DFT results

According to DFT (r2SCAN), a rhodium interstitial defect in TiN (Fm-3m) has a q_Bader(Rh) of 0.04 e, a Rh magnetic moment of 0 μ_B, a relaxation volume ΔV_rel of 24.8 Å^3, a minimum Rh-N distance of 2.00 Å and a minimum Rh-Ti distance of 2.08 Å.

According to r²SCAN on r²SCAN+rVV10 geometries, a surface Rh atom (bonded to 9 Rh, and to Cl of the adsorbate; level with the adsorbate-free surface's top heavy atom; one of 4 alike) beside the adsorbed product of the step TaCl5 → TaCl4* + Cl* on bare Rh(111) slab (adsorption density 1.01 nm⁻²) (remark: the product may have lower forms) has an atoms-in-molecules (AIM) charge on Rh in the ground state of 0.08 e, a final-state partial charge on Rh from Bader analysis, including the charge of the core hole of -0.05 e and a range of initial-state Rh 3d5/2 core-level shifts among like atoms (max − min) of 0.12 eV.